{"formula": "clean Ge(001) 2×1", "case": "reaction AsH3(g) → AsH2* + H* (dissociative adsorption; AsH2 goes to the Si atom and H to the Ge atom) at the two atoms of one dimer (bare Ge and bare Si), periodic surface cell, 2.56 nm²", "xc": "RPBE//r²SCAN+rVV10", "remark": "r2SCAN+rVV10 missed its lab check on barriers", "activation energy with respect to the adsorbed reactant [eV]": 0.64, "ETS − E(separated reactants) [eV]": 0.33, "activation energy for the back reaction [eV]": 1.58}
{"formula": "BSG (Si30B8O72, B:Si = 4:15)", "case": "reaction Si-O + HF → Si-F + H-O of one molecule with one Si-O bond, at the bond with the lowest TS energy found", "xc": "r²SCAN on r²SCAN+rVV10 geometries", "remark": "barely checked against measurements; the glass is a bond-switching model; probably about 0.2 eV too low, to judge by coupled cluster on molecules", "barrier to reaction from the molecule's energetically most favourable state beside the bond [eV]": 1.11}
{"formula": "clean (110) surface of molybdenum", "case": "reaction C5H13O2Si* + H2O → C5H14O2Si + OH* at a full inhibitor layer of trimethoxy(propyl)silane (bound by Si(nPr)(OMe)3 → SiC5H13O2* + CH2O* + ½ H2; 2.0 per nm²), simulation cell cross-section 1.54 nm²", "xc": "r²SCAN+rVV10", "remark": "this method missed its lab check on layers' densities and losses; the saddle may be that of another motion", "energy barrier with respect to the adsorbed state [eV]": 0.63, "energy of the transition state with respect to the separated reactants [eV]": 0.03, "largest barrier from a minimum on the path itself [eV]": 1.76}
{"formula": "bare rutile TiO2(110)", "case": "etch step CCl4(g) → CCl2 (on 1 O) + 2 Cl (each on 1 Ti) (CCl4 breaking its C-Cl bond), 1.15 nm² cell", "xc": "HSE06-D3(BJ)//r²SCAN+rVV10", "remark": "not checked against measurements; sensitive to the slab's thickness; the saddle may be that of another motion", "reaction barrier with respect to the adsorbed reactant [eV]": 1.32, "ETS − E_separated reactants [eV]": 0.50, "energy barrier for the back reaction [eV]": 3.31, "overall barrier (largest rise from any state to a later one) [eV]": 1.32}
{"formula": "clean Si(001)-(2×1) surface, εxx = εyy = −3.0%", "case": "reaction Ga (adatom) + Si (top layer) → Ga (top layer) + Si (adatom) (an adatom's exchange into the top layer), periodic surface cell, 2.22 nm²", "xc": "rev-vdW-DF2//r²SCAN+rVV10", "remark": "not checked against measurements; a bare dimer is flat rather than buckled in some state; a structure isn't fully relaxed", "activation barrier [eV]": 1.19, "activation energy for the back reaction [eV]": 0.49}
{"formula": "beta-Si3N4 (0001) with 6.0 OH and 6.0 NH groups per nm²", "case": "reaction O-H* + Ru(dmbd)(CO)3 → O-Ru(CO)3(dmbd·H)* (Ru(dmbd)(CO)3 = tricarbonyl(2,3-dimethylbutadiene)ruthenium), simulation cell cross-section 1.50 nm²", "xc": "ωB97M-V//r²SCAN+rVV10", "remark": "r2SCAN+rVV10 missed its lab check on barriers; the saddle may be that of another motion; the slab has a lower form", "energy barrier with respect to the adsorbed state [eV]": 1.23, "energy of the transition state with respect to the separated reactants [eV]": 0.52}
{"formula": "clean Ge(001) 2×1", "case": "reaction AsH3(g) → AsH2* + H* (dissociative adsorption) at neighbouring atoms of two dimers in one row (bare Ge and bare Ge), periodic surface cell, 2.56 nm²", "xc": "r²SCAN+rVV10", "remark": "this method missed its lab check on barriers", "activation energy with respect to the adsorbed reactant [eV]": 0.42, "ETS − E(separated reactants) [eV]": -0.40, "activation energy for the back reaction [eV]": 1.14}
{"formula": "clean (111) surface of copper", "case": "reaction CoCp2 → CoC5H5* + C5H5* (CoCp2 = bis(cyclopentadienyl)cobalt), simulation cell cross-section 0.88 nm²", "xc": "rev-vdW-DF2//r²SCAN+rVV10", "remark": "r2SCAN+rVV10 missed its lab check on barriers; a higher saddle may lie on the way", "energy barrier with respect to the adsorbed state [eV]": 1.69, "energy of the transition state with respect to the separated reactants [eV]": 0.62}
{"formula": "AlN(0001), with NH2 on three in four of the top Al atoms and NH3 on the rest, carrying the product of N-H* + Mo(NtBu)2(NMe2)2 → N-Mo(NtBu)2(NMe2)* + HNMe2", "case": "reaction Mo(NtBu)2(NMe2)* + H2 → MoH(NtBu)2* + HNMe2, simulation cell cross-section 1.00 nm²", "xc": "optB88-vdW//r²SCAN+rVV10", "remark": "not checked against measurements; the adsorbed and transition states count from slightly different forms of the surface; the polar slab has an unscreened field; the precursor's own reaction is doubtful; the reference surface relaxed to a lower form", "energy barrier with respect to the adsorbed state [eV]": 1.79}
{"formula": "hydroxylated monoclinic-phase HfO2 (-111), OH site density 2.3 per nm² terminal plus 2.3 per nm² bridging", "case": "reaction O-H* + Ir(acac)3 → O-Ir(acac)2* + Hacac (first ligand exchange), periodic surface cell, 1.31 nm²", "xc": "RPBE//r²SCAN+rVV10", "remark": "r2SCAN+rVV10 missed its lab check on barriers; crowded by its periodic images", "activation energy with respect to the adsorbed reactant [eV]": 1.83, "reverse barrier (from the adsorbed state) [eV]": 1.63}
{"formula": "clean (0001) surface of ruthenium", "case": "reaction MeSH → SMe* + H* (by S-H scission; MeSH = methanethiol), simulation cell cross-section 1.01 nm²", "xc": "r²SCAN+rVV10", "remark": "this method missed its lab check on barriers", "energy barrier with respect to the adsorbed state [eV]": 0.17, "energy of the transition state with respect to the separated reactants [eV]": -1.63}
{"formula": "amorphous SiO2 with a surface OH concentration of 4.1 per nm²", "case": "reaction O-H* + Si2H6 → O-SiH3* + SiH4 (first ligand exchange), periodic surface cell, 1.45 nm²", "xc": "RPBE//r²SCAN+rVV10", "remark": "r2SCAN+rVV10 missed its lab check on barriers; one patch of a glass that a learned potential made", "activation energy with respect to the adsorbed reactant [eV]": 1.84, "ETS − E(separated reactants) [eV]": 2.05, "reverse barrier from the adsorbed products [eV]": 2.61, "overall kinetic barrier for reaction and desorption (largest cumulative climb between any state and a later one) [eV]": 2.05}
{"formula": "clean Ge(001) 2×1", "case": "reaction SiH2Cl2(g) → SiHCl2* + H* (dissociative adsorption; SiHCl2 goes to the P atom and H to the Ge atom) at the two atoms of one dimer (bare Ge and bare P), periodic surface cell, 2.56 nm²", "xc": "RPBE//r²SCAN+rVV10", "remark": "r2SCAN+rVV10 missed its lab check on barriers", "activation energy with respect to the adsorbed reactant [eV]": 0.41, "ETS − E(separated reactants) [eV]": 0.50, "activation energy for the back reaction [eV]": 1.14, "overall energy barrier (largest rise from any state to a later one) [eV]": 0.50}
{"formula": "clean Si(100) p(2×2) with asymmetric dimers", "case": "etch step (*Si)2(*SiBr)SiBr → (*Si)2SiBr2 + *Si (Br moving from its neighbour; once the site has reacted with 1 Br2), 1.18 nm^2 surface supercell", "xc": "r²SCAN+rVV10", "remark": "this method missed its lab check on barriers", "activation barrier [eV]": 1.68}
{"formula": "hydroxylated (0001) surface of α-Al2O3 with a bridging OH density of 15.3 nm⁻²", "case": "reaction O-H* + AlBr3 → O-AlBr2* + HBr (first ligand exchange), periodic surface cell, 1.37 nm²", "xc": "HSE06-D3(BJ)//r²SCAN+rVV10", "remark": "r2SCAN+rVV10 missed its lab check on barriers", "activation energy with respect to the adsorbed reactant [eV]": 1.23, "ETS − E(separated reactants) [eV]": -2.04, "reverse barrier from the adsorbed products [eV]": 0.38, "overall kinetic barrier for reaction and desorption (largest cumulative climb between any state and a later one) [eV]": 1.48}
{"formula": "clean Si(001)-2×1, strained by −1.5% in its plane", "case": "reaction As (second layer) + Si (top layer) → As (top layer) + Si (second layer) (direct exchange between the top two layers; the two bonded atoms swap places directly, with no adatom or vacancy to help), 2.29 nm² cell", "xc": "rev-vdW-DF2//r²SCAN+rVV10", "remark": "not checked against measurements", "activation barrier [eV]": 0.89, "activation energy for the back reaction [eV]": 1.82}